Q: What does WC give for SnHg5S3TeSe2 (Cm)?
A: The density of states within about 0.4 eV of the Fermi energy is 0.193 states/eV per atom.

Q: What does PBEsol give for Gd3Te2F4 (I4/mmm, No. 139)?
A: The wavenumber of the lowest-lying optical phonon at the Brillouin zone centre (negative if imaginary) is 35.39 cm^-1.

Task: estimate the HSE06+BSE result for RbCuC2 (P4/mmm).
Answer: lowest direct exciton binding energy 1.085 eV, excitation energy of the lowest-lying bright excitonic state 2.371 eV and onset energy of strong light absorption (abs. coeff. 10/μm) 2.192 eV

Q: What does vdW-DF3-opt2 give for Ge3S2Te4 (P3m1) (at 3 GPa)?
A: The density of states within about 0.2 eV of the Fermi energy is 0.613 states/eV per atom.